Within HSE06 + SOC, conduction electrons in silver orthosilicate (#86) is found to have a peak relaxation-time-normalized power factor at 300 K of 3.7 ×10¹⁰ W/(m K² s), a peak relaxation-time-normalized power factor at 600 K of 10 ×10¹⁰ W/(m K² s) and a peak relaxation-time-normalized power factor at 900 K of 18 ×10¹⁰ W/(m K² s). Conduction electrons in BeY2O4 (#62) was studied in HSE06 + SOC, where its peak relaxation-time-normalized power factor at 300 K equals 3.0 ×10¹⁰ W/(m K² s), its peak relaxation-time-normalized power factor at 600 K equals 8.2 ×10¹⁰ W/(m K² s) and its peak relaxation-time-normalized power factor at 900 K equals 14 ×10¹⁰ W/(m K² s).